When Cr3FeS4 [I-42m] is calculated with hybrid DFT (HSE06) (remark: doubtful: it includes the strain energy of another functional's geometry), the formation enthalpy is -0.48 eV per atom.
When orthorhombic Al3 In4 N4 P3 [Imm2] is calculated with r2SCAN+rVV10, the volume per atom is 17.1 A^3/atom.
When monoclinic Ca2 Mn1 S3 [C2/m] (2 GPa) is calculated with PET-OMat-S (machine-learned potential), the volume per atom is 20.6 A^3/atom.
We ran DFT (r2SCAN) on trigonal In6 Sn1 Sr2 [P3̄m1] and found that its volume per atom is 28.7 A^3/atom.
We ran MS2 on monoclinic Hg1 Pb2 Sn1 Te4 [P2/m] (remark: doubtful: it includes the strain energy of another functional's geometry) and found that its formation enthalpy is -0.24 eV per atom.
We ran DFT-PBEsol on trigonal Fe2 Ni1 [P3̄m1] ((112̄0) plane strained biaxially by -2%) and found that its volume per atom is 10.6 A^3/atom.
When monoclinic In3 La2 S6 Y1 [C2/m] ((010) plane strained biaxially by +2.25%) is calculated with hybrid DFT (HSE06), the first-shell S bond distance (max.) is 3.416 Å and the out-of-plane strain normal to (010) is -1.370 %.
When rhombohedral Cu1 P1 S1 Si1 [R3m] is calculated with DFT-PBEsol (remark: doubtful: the gap is so narrow that the bands may be crossed or inverted), the theoretical minimum vertical band gap is 0.837 eV.